Compound & Space group & Method & Result \\
\hline
InAl3(BO3)4 & R32 & DFT-r2SCAN & EFG V$_{zz}$ (In) -3.54 ×10²¹ V/m²; η of the EFG at In 0.00; In NQCC (absolute value) 66.1 MHz; highest In NQR frequency 11.0 MHz; EFG V$_{zz}$ (Al) -0.39 ×10²¹ V/m²; η of the EFG at Al 0.25 \\
SrPtUO$_6$ & P-31c & DFT-r2SCAN & EFG V$_{zz}$ (Sr) -5.82 ×10²¹ V/m²; η of the EFG at Sr 0.00; Sr NQCC (absolute value) 42.9 MHz; highest Sr NQR frequency 7.16 MHz; EFG V$_{zz}$ (U) 30.0 ×10²¹ V/m²; η of the EFG at U 0.00 \\
Na$_2$CeSnSe$_4$ & P2/m & r²SCAN+rVV10 & EFG V$_{zz}$ (Sn) 0.94 ×10²¹ V/m²; η of the EFG at Sn 0.97 \\
Hg9O2F14 & P-3 & r²SCAN+rVV10 & EFG V$_{zz}$ (O) -2.71 ×10²¹ V/m²; η of the EFG at O 0.00; O NQCC (absolute value) 1.68 MHz; highest O NQR frequency 0.503 MHz \\
RbCeAgSe$_3$ & Cmcm & r²SCAN+rVV10 & EFG V$_{zz}$ (Ce) 6.49 ×10²¹ V/m²; η of the EFG at Ce 0.68 \\
Li$_2$V$_6$O$_{15}$ & C2/m & r²SCAN+U & EFG V$_{zz}$ (Li) 0.12 ×10²¹ V/m²; η of the EFG at Li 0.54; Li NQCC (absolute value) 0.116 MHz; highest Li NQR frequency 0.061 MHz \\
Li$_2$SiAs$_2$ & Ibam & DFT-r2SCAN & EFG V$_{zz}$ (As) -16.2 ×10²¹ V/m²; η of the EFG at As 0.96; As NQCC (absolute value) 122 MHz; highest As NQR frequency 69.7 MHz \\
Tl$_3$YSb$_2$S$_6$ & C2/m & r²SCAN+rVV10 & EFG V$_{zz}$ (Y) 2.55 ×10²¹ V/m²; η of the EFG at Y 0.11; EFG V$_{zz}$ (Sb) -0.74 ×10²¹ V/m²; η of the EFG at Sb 0.17; Sb NQCC (absolute value) 9.67 MHz; highest Sb NQR frequency 2.88 MHz \\
CsCo2S2 & I4/mmm & DFT-r2SCAN & EFG V$_{zz}$ (Cs) -10.2 ×10²¹ V/m²; η of the EFG at Cs 0.00; Cs NQCC (absolute value) 0.842 MHz; highest Cs NQR frequency 0.180 MHz; EFG V$_{zz}$ (Co) 0.90 ×10²¹ V/m²; η of the EFG at Co 0.00 \\
Sc$_3$TeS & P2$_1$/m & DFT-r2SCAN & EFG V$_{zz}$ (Te) 12.6 ×10²¹ V/m²; η of the EFG at Te 0.12; EFG V$_{zz}$ (S) 1.89 ×10²¹ V/m²; η of the EFG at S 0.64; S NQCC (absolute value) 3.17 MHz; highest S NQR frequency 1.69 MHz \\
V5As & Cmmm & DFT-r2SCAN & EFG V$_{zz}$ (As) -2.05 ×10²¹ V/m²; η of the EFG at As 0.21; As NQCC (absolute value) 15.4 MHz; highest As NQR frequency 7.77 MHz \\
YAlTe$_2$ & Pm & r²SCAN+rVV10 & EFG V$_{zz}$ (Y) 2.44 ×10²¹ V/m²; η of the EFG at Y 0.84; EFG V$_{zz}$ (Al) -3.16 ×10²¹ V/m²; η of the EFG at Al 0.40; Al NQCC (absolute value) 11.2 MHz; highest Al NQR frequency 3.26 MHz \\
TiSnNbO$_6$ & P-31c & r²SCAN+U & EFG V$_{zz}$ (Ti) 0.91 ×10²¹ V/m²; η of the EFG at Ti 0.00; Ti NQCC (absolute value) 5.45 MHz; highest Ti NQR frequency 1.17 MHz; EFG V$_{zz}$ (Sn) -1.16 ×10²¹ V/m²; η of the EFG at Sn 0.00 \\
YPd$_2$Au & P4/mmm & DFT-r2SCAN & EFG V$_{zz}$ (Y) 1.29 ×10²¹ V/m²; η of the EFG at Y 0.00; EFG V$_{zz}$ (Pd) -9.05 ×10²¹ V/m²; η of the EFG at Pd 0.19; Pd NQCC (absolute value) 144 MHz; highest Pd NQR frequency 43.0 MHz \\
V$_2$CoGe & P2$_1$/m & DFT-r2SCAN & EFG V$_{zz}$ (Co) -2.96 ×10²¹ V/m²; η of the EFG at Co 0.71; Co NQCC (absolute value) 30.1 MHz; highest Co NQR frequency 6.10 MHz; EFG V$_{zz}$ (Ge) 4.50 ×10²¹ V/m²; η of the EFG at Ge 0.43 \\
Mn$_3$WO$_6$ & R-3 & r²SCAN+U & EFG V$_{zz}$ (Mn) 3.22 ×10²¹ V/m²; η of the EFG at Mn 0.87; Mn NQCC (absolute value) 25.7 MHz; highest Mn NQR frequency 6.94 MHz \\
K2Sr2NpO6 & C2/m & r²SCAN+U & EFG V$_{zz}$ (K) -3.04 ×10²¹ V/m²; η of the EFG at K 0.16; K NQCC (absolute value) 4.43 MHz; highest K NQR frequency 2.22 MHz; EFG V$_{zz}$ (Sr) 8.74 ×10²¹ V/m²; η of the EFG at Sr 0.20 \\
CsAg$_2$MnCl$_6$ & P-1 & r²SCAN+U+rVV10 & EFG V$_{zz}$ (Cs) -6.99 ×10²¹ V/m²; η of the EFG at Cs 0.27; Cs NQCC (absolute value) 0.579 MHz; highest Cs NQR frequency 0.123 MHz; EFG V$_{zz}$ (Ag) -2.74 ×10²¹ V/m²; η of the EFG at Ag 0.57 \\
EuSn(PO$_4$)$_2$ & C2/m & DFT-r2SCAN & EFG V$_{zz}$ (P) -3.13 ×10²¹ V/m²; η of the EFG at P 0.01 \\
K$_3$YAc$_2$O$_6$ & C2/m & DFT-r2SCAN & EFG V$_{zz}$ (Y) 5.67 ×10²¹ V/m²; η of the EFG at Y 0.06; EFG V$_{zz}$ (Ac) 47.0 ×10²¹ V/m²; η of the EFG at Ac 0.04 \\
YTiSb & I4/mmm & DFT-r2SCAN & EFG V$_{zz}$ (Y) -3.15 ×10²¹ V/m²; η of the EFG at Y 0.20; EFG V$_{zz}$ (Ti) -2.88 ×10²¹ V/m²; η of the EFG at Ti 0.20; Ti NQCC (absolute value) 17.2 MHz; highest Ti NQR frequency 3.67 MHz \\
K3Tl3CdF8 & R-3m & DFT-r2SCAN & EFG V$_{zz}$ (Cd) 0.84 ×10²¹ V/m²; η of the EFG at Cd 0.00 \\
Ba2NiO4 & I4/mmm & r²SCAN+U & EFG V$_{zz}$ (Ba) 2.45 ×10²¹ V/m²; η of the EFG at Ba 0.00; Ba NQCC (absolute value) 14.0 MHz; highest Ba NQR frequency 6.99 MHz; EFG V$_{zz}$ (Ni) -4.27 ×10²¹ V/m²; η of the EFG at Ni 0.00 \\
Nb$_2$MnFe$_3$ & P6$_3$/mmc & DFT-r2SCAN & EFG V$_{zz}$ (Nb) 1.09 ×10²¹ V/m²; η of the EFG at Nb 0.00; Nb NQCC (absolute value) 8.44 MHz; highest Nb NQR frequency 1.41 MHz; EFG V$_{zz}$ (Mn) -1.66 ×10²¹ V/m²; η of the EFG at Mn 0.00 \\